Calculated properties

BaSrLa₂Al₄O₁₂ [I4/mmm] | PBEsol | DOS near EF (about ±0.4 eV): 0.601 states/eV per atom | enthalpy of mixing ΔH_mix from the P4/mmm end members BaLaAl₂O₆ and SrLaAl₂O₆: 2.566 meV/atom
LaBSiO₅ stillwellite [P3₁], neutral Heᵢ defect, 24-atom supercell, elemental reference states | AM05 (remark: doubtful: it includes the strain energy of another functional's geometry) | energy of formation: 0.99 eV